Computed values

bcc molybdenum (001), film thickness 4.7 Å | PBE | surface energy γ 3.43 J/m²; vs expt.: Mo (Im-3m): mean surface energy 1.96 J/m² (solid at melting point)